{"formula": "Y2FeIrGa4 (110)", "sg": "Amm2", "case": "8.9 Å thick", "xc": "r2SCAN+rVV10", "remark": "not the ground state", "vacuum work function [eV]": 4.00}